Computed values

hydroxylated α-Al<sub>2</sub>O<sub>3</sub>(0001) with 15.3 bridging OH/nm², reaction O-SiMe3* + TiCl4 → O-TiCl3* + SiMe3Cl (inhibitor's displacement; following O-H* + SiMe3(NMe2) → O-SiMe3* + HNMe2; the grafted Si is bonded to one O of the surface), cell cross-section 1.37 nm² parallel to the surface by r²SCAN+rVV10 → zero-point correction to the adsorption energy before reaction 0.01 eV
amorphous phase of In-Ga-Zn-O with 5:1:3 cation stoichiometry, O atom (bonded to 2 In and 1 Ga at 1.82 to 2.18 Å), quenched structure 3, no defects by HSE06 on r²SCAN geometries (remark: such values missed their lab check; a learned potential made the glass) → quadrupole coupling C_Q of ¹⁷O 5.75 MHz
free-standing 1T-HfS<sub>2</sub> monolayer with O at the S site by r²SCAN+rVV10 (remark: a lower bound, as the guest's own compounds aren't counted; not checked against measurements) → formation energy when neutral (Hf-rich, with O from O2 gas) -5.15 eV, formation energy when neutral (S-rich, with O from O2 gas) -2.54 eV
tetragonal TiAl (P4/mmm), one N atom captured by the Al monovacancy, nitrogen with 1 Al and 4 Ti in its coordination shell by PBEsol on rescaled r²SCAN geometries (remark: not checked against measurements; run without spin, though r2SCAN would give the crystal moments) → binding energy of interstitial N to the vacancy (positive if they attract, without zero-point energy) 0.65 eV, binding energy of interstitial N to the vacancy (positive if they attract, with zero-point energy from r2SCAN) 0.64 eV
Mo5As4 (I4/m), r2SCAN structure by LAK → ballistic conductance per area (across the (001) plane) 0.594 ×10¹⁵ S/m², ballistic conductance per area (across the (100) plane) 0.249 ×10¹⁵ S/m², ballistic conductance per area (across the (110) plane) 0.245 ×10¹⁵ S/m², ballistic conductance per area (across the (101) plane) 0.573 ×10¹⁵ S/m², ballistic conductance per area (across the (111) plane) 0.552 ×10¹⁵ S/m²
amorphous phase of In-Ga-Zn-O with 2:1:1 cation stoichiometry, H atom (neighbours In at 1.75 Å (which has 5 O), In at 1.88 Å (5 O); nearest O at 2.46 and 2.61 Å) at interstitial H (charge -1; as H on metal; nearest metals In at 1.8 Å, In at 1.9 Å, Ga at 2.8 Å, In at 3.4 Å and Ga at 3.5 Å) by LAK on r²SCAN geometries (remark: such values missed their lab check, which had only other elements; a learned potential made the glass; usually not the lowest form at this charge) → quadrupole coupling C_Q of ²H 0.082 MHz, field-gradient asymmetry η 0.24
InGaZnO<sub>4</sub> in the amorphous phase, O atom (bonded to 1 In, 1 Ga and 2 Zn; 3.78 Å from the defect) at interstitial H (charge +1; as a hydroxyl; nearest metals Ga at 2.3 Å, In at 2.6 Å, Ga at 2.6 Å, Zn at 2.7 Å and Ga at 2.9 Å) by DFT-r2SCAN (remark: such values missed their lab check; a learned potential made the glass) → quadrupole coupling C_Q of ¹⁷O -2.81 MHz, field-gradient asymmetry η 0.78
amorphous InGaO_x (In/Ga = 3/1), O atom (neighbours In at 2.12 Å (which has 5 O), In at 2.15 Å (5 O), In at 2.20 Å (5 O), In at 2.27 Å (6 O)), quenched structure 4, no defects by HSE06 ΔSCF on r²SCAN geometries (remark: not checked against measurements; a learned potential made the glass) → core-level O 1s binding-energy shift (relative to its element's mean in the defect-free film) 0.32 eV
dissociation step [In(C<sub>6</sub>H<sub>4</sub>O<sub>2</sub>)(H<sub>2</sub>O)<sub>4</sub>]⁺ = [In(C<sub>6</sub>H<sub>4</sub>O<sub>2</sub>)(OH)(H<sub>2</sub>O)<sub>3</sub>] + H⁺ (aqueous), ligand, in any protonation state: catecholate by ωB97M-V/SMD//B3LYP-D4 with 12 explicit outer waters plus a DLPNO-CCSD(T) correction found without them (remark: the same calculation in ωB97M-V/SMD missed its lab check; the method's mean absolute error on like measurements is 1.9 log units) → pKa at 25 °C 5.7
tetragonal ScAg<sub>4</sub> (I4/m), cell and coordinates from the r²SCAN meta-GGA by DFT-r2SCAN → mean Fermi velocity 6.45 ×10⁵ m/s
C<sub>2</sub>H<sub>5</sub> adsorbed on the (110) facet of Mo<sub>5</sub>Si<sub>3</sub> with Si as the terminating layer by rev-vdW-DF2 → net Bader charge on the adsorbate -0.59 e, work function change on adsorption (one adsorbate per 1.01 nm²) -0.33 eV, highest harmonic wavenumber of the adsorbate 2991 cm-1
WN(0001)/w-AlN(0001)/WN(0001) junction in short circuit with N termination of both electrodes, ferroelectric thickness 8 cation layers, mismatch strain applied to NiAs-type WN, abrupt junctions, one domain, layer 1 next to the electrode that P points away from by r²SCAN+rVV10 (remark: not checked against measurements; an electrode reconstructed) → density of states at the Fermi level in cation plane 7 0.0027 per eV per cation, density of states at the Fermi level in cation plane 8 0.0034 per eV per cation